First-principles data

Formula, Symmetry, Case, Functional, Result
tetragonal AlGa2In2P5, #119, -, PET-OMAD-S (machine-learned potential), softest optical mode frequency at q = 0 (negative if unstable) 53.82 cm-1
rhombohedral Ba4SSe3, #166, -, r²SCAN, "softest optical mode frequency at q = 0 (negative if unstable) 49.16 cm-1; lattice thermal conductivity at 300 K, averaged over x, y and z 4.802 W m⁻¹ K⁻¹; lattice contribution to the thermal conductivity normal to the c axis at 300 K 4.858 W m⁻¹ K⁻¹; κL,c(300 K) 4.690 W m⁻¹ K⁻¹; isotopically pure lattice thermal conductivity κ_pure at 300 K, averaged over x, y and z 4.868 W m⁻¹ K⁻¹"
orthorhombic BeCdSSe, #31, ε_biax = +1.6% in the (001) plane, PBEsol, softest optical mode frequency at q = 0 (negative if unstable) 46.96 cm-1; direction-averaged optical dielectric constant 6.327; static refractive index n(0) averaged over directions 2.515
tetragonal BaRu2Sn2, #139, -, HSE06, softest optical mode frequency at q = 0 (negative if unstable) 75.80 cm-1